w-aluminum nitride, Zr_Al-C_N associate, charge +1, spin 1/2, about C3v symmetry, nucleus: Al with 4 N at 1.88 to 1.96 Å, 7.04 Å from the atom with the most spin by r²SCAN on HSE06 geometries => quadrupole coupling constant C_Q(²⁷Al) 5.31 MHz, ∫(ρ↑ − ρ↓) dV over the atom's Voronoi cell 0.002 electrons
alpha-Al2O3 (R-3c), N on O's site next to Si on Al's site, charge +1, spin 1/2, about C1 symmetry, nucleus: Al with 5 O at 1.86 to 1.97 Å and 1 N at 1.93 Å, 1.93 Å from the atom with the most spin by hybrid DFT (HSE06) => quadrupole coupling constant C_Q(²⁷Al) -3.01 MHz, electric field gradient asymmetry parameter 0.65, ∫(ρ↑ − ρ↓) dV over the atom's Voronoi cell 0.001 electrons, PAW-sphere s spin population of the atom -0.002 electrons, spin-up minus spin-down p occupation in the atom's PAW sphere -0.003 electrons, atomic d spin population ρ_d (PAW sphere) 0.001 electrons